DFT results

According to HSE06, Zr2RuAl3 in R-3m, rhombohedral has a bulk modulus B of 148 GPa. According to r2SCAN, RaNiBr6 in R-3m has a lattice parameter a of 9.988 Å, a c lattice constant of 8.325 Å, a crystal density of 5.293 g/cm3 and an average distance from each atom to its closest neighbor of 2.536 Å. At the r2SCAN level, lithium telluride (Li2Te) in P4/nmm, tetragonal shows a ΔE_f of -1.15 eV atom⁻¹. Experiment gives Li2Te (Fm-3m) a formation enthalpy of -85 kcal/mol, or -1.23 eV/atom (298 K). According to MS0, Ca3FeNb2O9 in P-3m1, trigonal (remark: doubtful: it includes the strain energy of another functional's geometry) has a ΔE_f of -2.75 eV atom⁻¹. According to HSE06, L12 Pt3Cu in Pm-3m (remark: doubtful) has a mean Fermi velocity ⟨v_F⟩ of 5.177 10⁵ m/s. According to r2SCAN, SrCd2H6 in P-31m, trigonal has a static dielectric constant ε_0 of 30.9. According to PBEsol, Ge3S2Se3Te in P3m1, trigonal has a theoretical band gap of 0.00 eV. According to BLYP, Zr3Ir2PdAl3 in P-62m, hexagonal has a ΔE_f of -0.97 eV atom⁻¹.